DFT-PBEsol run on AlGa6P4As3 in Imm2, orthorhombic, neutral arsenic-on-gallium antisite defect (site 2 of 6), vs. pure elements, 28 atoms/cell finished: energy of formation = 2.27 eV
DFT-HSE06 run on SnLa5Te4 in I4/m, tetragonal, substitutional lutetium impurity at the lanthanum site (next to 1 Sn and 5 Te), 1/15 substitution finished: mean density of states in a window of roughly ±0.4 eV centred on E_F = 0.432 states/eV per atom